Simulation summary

Q: What does PBEsol give for Cd substituting for Ga (site 1 of 2) in In2GaN3 (P3m1) (1 in 6)?
A: The a is 3.434 Å, the c-axis lattice parameter is 16.68 Å, the average of the 4 shortest interatomic distances from the doping site is 2.267 Å and the volume change per atom is 1.325 %.

Task: estimate the PBEsol result for V$_{\mathrm{Ge}}^{×}$ in ordered PtGe$_{0.5}$Si$_{0.5}$ (#51) (32-atom cell, from the pure elements).
Answer: defect formation energy 0.8 eV

Task: estimate the r²SCAN result for brannerite V$_2$CdO$_6$.
Answer: computed bandgap energy 2.4 eV

Q: What does LDA give for Sb$_{\mathrm{S}}$ (next to 3 Ga) in GaInSSe (#156) (25% Sb) (remark: doubtful)?
A: The total magnetic moment per cell is 0.190 μB and the highest spin moment of any atom is 0.065 μB.